Calculated properties

RbNa2TaSe4 [I-42m], (100) surface, 7.5-Å-thick slab / HSE06 hybrid DFT / surface energy per unit area: 0.15 J/m2
TiTa4Mo5 [P4/mmm], (110) surface, 6.8 Å film / EAM (force field) / surface energy per unit area: 2.07 J/m2
ZrW4Mo5 [P4/mmm], (101) surface, 9.3-Å-thick slab / r2SCAN meta-GGA / surface energy per unit area: 3.45 J/m2
CeNi2As2 [P4/nmm], (100) surface, 6.3-Å-thick slab / r2SCAN meta-GGA / surface energy per unit area: 1.09 J/m2
MoGeSi [P4/nmm], (101) surface, 12.4-Å-thick slab / r2SCAN meta-GGA / surface energy per unit area: 2.13 J/m2
Ni3In4 [C2/m], (001) surface, 4.9 Å film / BLYP (remark: doubtful: it includes the strain energy of another functional's geometry) / surface energy per unit area: 0.57 J/m2
RbK2OsO4 [I-4m2], (100) surface, 15.8 Å film / HSE06 hybrid DFT (remark: doubtful: it includes the strain energy of another functional's geometry) / surface energy per unit area: 0.21 J/m2
ScHfNi [Pnma], (001) surface, 7.6-Å-thick slab / HSE06 hybrid DFT (remark: doubtful: it includes the strain energy of another functional's geometry) / surface energy per unit area: 1.86 J/m2